DFT results

Compound & Space group & Functional & Result \\
\hline
Mo17FeSi36 & P4/mmm & r²SCAN & shear modulus G 188 GPa; Young's modulus 437 GPa \\
CsCuP₂S₆ & I4/mcm, no. 140 & r²SCAN & magnetic moment 0.00 Bohr magnetons per atom \\
Ca₂Cu₂Ga & Immm, no. 71 & derived from r2SCAN, and from the RPA on the lowest face (on RPBE's orbitals, with r2SCAN's relaxation) & shear modulus–atomic spacing product normalised to the RPA surface energy γ_RPA 9.3 \\
pyrochlore gadolinium ruthenate & - & HSE06 & calculated minimum direct band gap 1.77 eV \\